DFT results

HSE run on Mg1 Se2 Zn1 [No. 115], lead replacing zinc, an ordered alloy finished: shortest Pb–Se bond length, q = +2 = 2.62 Å, magnitude of the Pb displacement from its lattice site for defect charge +2 = 0.02 Å, shortest Pb–Se bond length, q = +1 = 2.76 Å, magnitude of the Pb displacement from its lattice site for defect charge +1 = 0.02 Å, shortest Pb–Se bond length, q = 0 = 2.84 Å, magnitude of the Pb displacement from its lattice site for defect charge 0 = 0.03 Å